Calculated properties

Q: What does RPBE on r2SCAN geometries give for a Ti dopant on an Al site (Ti_Al) in AlSc (space group Pm-3m, #221) (rich limits from the elemental reference phases or the onset of spontaneous vacancy formation, neglecting secondary compound phases) (remark: not checked against measurements)?
A: The dissolution energy of Ti from bulk Ti (Sc-rich) is -0.48 eV and the dissolution energy of Ti from bulk Ti (Al-rich) is 0.39 eV.